DFT results

1. FrTl3Cl8 (P-3m1): r2SCAN+rVV10 conduction-band density-of-states effective mass 0.59 mₑ, effective density of states in the conduction band at 300 K 1.1e+19 cm^-3, energy separation between the two lowest conduction bands 0.80 eV, hole eff. mass 11 mₑ, m*_DOS,h 10 mₑ, valence band effective density of states Nv at 300 K 8.1e+20 cm^-3
2. Cs2Mg2Te2Se (C2/m): r2SCAN+rVV10 conduction-band density-of-states effective mass 0.27 mₑ, effective density of states in the conduction band at 300 K 3.4e+18 cm^-3, energy separation between the two lowest conduction bands 0.57 eV, hole eff. mass 2.3 mₑ, m*_DOS,h 4.3 mₑ, valence band effective density of states Nv at 300 K 2.2e+20 cm^-3
3. BaNpVO6 (P312, #149): DFT (r2SCAN) conduction-band density-of-states effective mass 4.7 mₑ, effective density of states in the conduction band at 300 K 2.6e+20 cm^-3, energy offset of the next same-spin conduction band 0.01 eV, separation between Ec↑ and Ec↓ 0.52 eV, hole eff. mass 2.5 mₑ, m*_DOS,h 1.6 mₑ
4. ErBi2O4Cl (P4/mmm, #123): DFT (r2SCAN) conduction-band density-of-states effective mass 0.29 mₑ, effective density of states in the conduction band at 300 K 4e+18 cm^-3, energy separation between the two lowest conduction bands 2.29 eV, hole eff. mass 1.0 mₑ, m*_DOS,h 2.0 mₑ, valence band effective density of states Nv at 300 K 6.9e+19 cm^-3
5. FePaSi2O8 (I-4m2, #119): r2SCAN+U conduction-band density-of-states effective mass 16 mₑ, effective density of states in the conduction band at 300 K 1.6e+21 cm^-3, energy offset of the next same-spin conduction band 0.01 eV, hole eff. mass 2.1 mₑ, m*_DOS,h 6.5 mₑ, valence band effective density of states Nv at 300 K 4.1e+20 cm^-3
6. NaYCo2F8 (Cmmm, #65): r2SCAN+U conduction-band density-of-states effective mass 32 mₑ, effective density of states in the conduction band at 300 K 4.5e+21 cm^-3, energy offset of the next same-spin conduction band 0.12 eV, m*_DOS,h 22 mₑ, valence band effective density of states Nv at 300 K 2.7e+21 cm^-3, separation of the two highest valence bands in the VBM spin channel 0.16 eV
7. Na3Ca2RuO6 (C2/m, #12): DFT (r2SCAN) conduction-band density-of-states effective mass 13 mₑ, effective density of states in the conduction band at 300 K 1.2e+21 cm^-3, energy offset of the next same-spin conduction band 0.00 eV, hole eff. mass 6.1 mₑ, m*_DOS,h 6.0 mₑ, valence band effective density of states Nv at 300 K 3.7e+20 cm^-3
8. Cs3La3ZrSe8 (R-3m, #166): r2SCAN+rVV10 conduction-band density-of-states effective mass 0.73 mₑ, effective density of states in the conduction band at 300 K 1.6e+19 cm^-3, energy separation between the two lowest conduction bands 0.27 eV, hole eff. mass 1.1 mₑ, m*_DOS,h 2.4 mₑ, valence band effective density of states Nv at 300 K 9.2e+19 cm^-3
9. SrMn(BO3)2 (R-3, #148): r2SCAN+U conduction-band density-of-states effective mass 12 mₑ, effective density of states in the conduction band at 300 K 1e+21 cm^-3, energy offset of the next same-spin conduction band 0.18 eV, hole eff. mass 5.4 mₑ, m*_DOS,h 13 mₑ, valence band effective density of states Nv at 300 K 1.2e+21 cm^-3
10. Sn2OBrF (Cmme, #67): DFT (r2SCAN) conduction-band density-of-states effective mass 0.34 mₑ, effective density of states in the conduction band at 300 K 5e+18 cm^-3, energy separation between the two lowest conduction bands 0.42 eV, hole eff. mass 1.1 mₑ, m*_DOS,h 2.5 mₑ, valence band effective density of states Nv at 300 K 1e+20 cm^-3
11. CaIrO3-type sodium magnesium fluoride: DFT (r2SCAN) conduction-band density-of-states effective mass 0.55 mₑ, effective density of states in the conduction band at 300 K 1e+19 cm^-3, energy separation between the two lowest conduction bands 2.95 eV, hole eff. mass 5.1 mₑ, m*_DOS,h 7.2 mₑ, valence band effective density of states Nv at 300 K 4.8e+20 cm^-3
12. KBa4Sb3O (I4/mcm, #140): r2SCAN+rVV10 conduction-band density-of-states effective mass 5.9 mₑ, effective density of states in the conduction band at 300 K 3.6e+20 cm^-3, energy separation between the two lowest conduction bands 0.00 eV, hole eff. mass 3.3 mₑ, m*_DOS,h 5.2 mₑ, valence band effective density of states Nv at 300 K 3e+20 cm^-3